Calculated properties

We ran r2SCAN+rVV10 on YFrPo2 [#194] and found that its hole mass (in the ab plane) is 0.39 m_e.
We ran r2SCAN+rVV10 on GeBr3Cl [Pmn21] and found that its energy above hull is 11 meV/atom, its cohesive energy is 2.74 eV/atom and its density is 3.52 g/cm³.
We ran DFT (r2SCAN) on ScW2 intermetallic [#194] and found that its formation energy is 0.10 eV/atom.
When Ca2YNi9 [R-3m] is calculated with DFT (r2SCAN), the net magnetic moment is 0.21 μB/atom.
When the palladium gold fluoride PdAuF5 [#2] is calculated with DFT (r2SCAN), the mean Bader charge (Pd) is 1.42 e, the mean Bader charge (Au) is 1.52 e and the mean Bader charge (F) is -0.59 e.
We ran DFT (r2SCAN) on the holmium manganese germanide HoMn6Ge6 [#191] and found that its shear modulus is 98.1 GPa, its Young's modulus is 237 GPa, its Poisson ratio is 0.21, its density is 8.20 g/cm³, its hydrostatic bulk modulus is 134 GPa and its universal anisotropy index is 0.11.
We ran r2SCAN+U on Cu2Ba3O4F2 [#139] and found that its nearest neighbours (Cu–O) is 1.98 Å, its nearest neighbours (Cu–F) is 2.60 Å and its nearest neighbours (Ba–O) is 2.70 Å.
When tristrontium tungstate [#14] is calculated with DFT (r2SCAN), the shear modulus is 53.8 GPa, the Young's modulus is 140 GPa, the Poisson ratio is 0.30, the density is 6.11 g/cm³, the hydrostatic bulk modulus is 117 GPa and the universal anisotropy index is 0.43.
We ran r2SCAN+U on the strontium chromium tantalum oxide Sr2CrTaO6 [#225] and found that its volume is 12.3 Å³/atom.
We ran DFT (r2SCAN) on Zr4InBiN2 [P-6m2] and found that its mean Bader basin volume (Zr) is 14.8 Å³, its mean Bader basin volume (In) is 28.7 Å³, its mean Bader basin volume (Bi) is 28.8 Å³ and its mean Bader basin volume (N) is 13.0 Å³.
When Y8Sn5Sb [I-4] is calculated with DFT (r2SCAN), the formation energy is -0.94 eV/atom.
When Y8SiP3Se4 [R-3m] is calculated with DFT (r2SCAN), the nearest neighbours (Y–P) is 2.80 Å, the nearest neighbours (Y–Si) is 2.81 Å and the nearest neighbours (Y–Se) is 2.95 Å.
When SrCaGaSn intermetallic [#38] is calculated with DFT (r2SCAN), the reflectance (450 nm) is 46 %, the reflectance (550 nm) is 44 %, the reflectance (633 nm) is 47 % and the reflectance (650 nm) is 47 %.
We ran r2SCAN+U on Li5Fe3O2F10 [P1] and found that its formation energy is -2.69 eV/atom.
When C14H26CoO6 [#2] is calculated with r2SCAN+rVV10, the electron density of states mass is 16 m_e, the effective density of conduction states at 300 K is 1.6e+21 per cm³, the distance to the next conduction band of its spin is 0.33 eV, the distance to the conduction bottom of the other spin is 0.35 eV, the hole density of states mass is 13 m_e and the effective density of valence states at 300 K is 1.2e+21 per cm³.
When the lanthanum silver silicide La3AgSi2 [#62] is calculated with DFT (r2SCAN), the magnetisation is 0.13 T and the spin polarisation at Fermi level is 56 %.
We ran r2SCAN+rVV10 on the manganese rhodium telluride MnRhTe4 [#10] and found that its mean Bader basin volume (Mn) is 12.6 Å³, its mean Bader basin volume (Rh) is 17.6 Å³ and its mean Bader basin volume (Te) is 30.2 Å³.
We ran r2SCAN+rVV10 shifted to the HSE06 gap on Pd2AuBr6 [C2/m] and found that its refractive index at long wavelengths is 2.61, its electronic permittivity is 6.79, its refractive index at 589 nm is 2.79, its birefringence at long wavelengths is 0.488, its birefringence at 589 nm is 0.788 and its onset of direct absorption at 1 per μm is 1.23 eV.
When BaIn3Bi2 intermetallic [#12] is calculated with r2SCAN+rVV10, the resistivity times mean free path along worst axis is 41.1 ×10⁻¹⁶ Ω m².
We ran DFT (r2SCAN) on Ga3In14Pt2O8F15 [#148] and found that its energy above hull is 0.0 meV/atom, its cohesive energy is 4.23 eV/atom, its density is 6.52 g/cm³ and its formation energy with spin-orbit coupling is -2.099 eV/atom.
We ran DFT (r2SCAN) on SrLa2Ir9 intermetallic [#166] and found that its absorption of a small sphere in water (400 to 700 nm) is 11 μm²/μm³ and its absorption of a small sphere in water (700 to 1350 nm) is 3.5 μm²/μm³.
We ran hybrid DFT (HSE06) on AgHg2AsO4 [Pbam] and found that its calculated band gap is 1.87 eV.
When Ba3Pb5 intermetallic [#63] is calculated with DFT (r2SCAN), the resistivity times mean free path along worst axis is 47.2 ×10⁻¹⁶ Ω m².
We ran DFT (r2SCAN) on Sr2RhIrIn4 [Amm2] and found that its colour CIELAB (L*) is 76, its colour CIELAB (a*) is 2, its colour CIELAB (b*) is 5 and its colour CIELAB (C*) is 5.